Experimentally, Tc (P63/mmc) has a work function of 4.58 eV (polycrystal). DFT (PBE) gives the (001) surface of Tc (space group Fm-3m) (11.6 Å film) a WF of 4.52 eV.
DFT (PBE) gives Cd substituting for Au (2-fold site) in Au2P3 (space group C2/m) (1 in 12) a substitution energy of 0.51 eV.
HSE06 hybrid DFT predicts that HfZrSi2SeS (space group Imm2, no. 44) (remark: doubtful: the step to a band edge, which was taken from another method's bands, may not hold here) has a computed band gap E_g of 0.00 eV.
DFT (PBEsol) gives the neutral V_{Ge} defect in GeSi7 (space group C2/m, no. 12) (32 atoms/cell) (remark: doubtful: the cell, or its vacuum, may be too small for this result) an average outward breathing displacement of the defect's nearest neighbours of 0.144 Å and a maximum host-atom displacement of 0.801 Å.
DFT (PBE) predicts that Mo substituting for Sb (site 3 of 3) in BiSbTe2 (space group P3m1) (1 in 9) has a computed energy separation between the highest filled and lowest empty states of 0.000 eV.
DFT (PBEsol) predicts that the Zn_{Al} defect (site 1 of 3) in InGa2Al3N6 (space group P3m1, no. 156) (sublattice concentration 1/9) (remark: doubtful) has a net spin magnetisation per cell of 0.223 μ_B and a largest on-site spin moment of 0.039 μ_B.
DFT (PBEsol) gives the Li_{Zn} defect (4-fold site) in NaZn4As3 (space group R-3m, no. 166) (with 6.25% lithium) (remark: doubtful) a DOS near E_F (about ±0.4 eV) of 0.115 states/eV per atom.
MACE-MPA-0 (machine-learned potential) predicts that Fe3Co5Pt8 (space group Amm2) has a G_H of 101.9 GPa and a Hill-averaged Young's modulus of 265.4 GPa.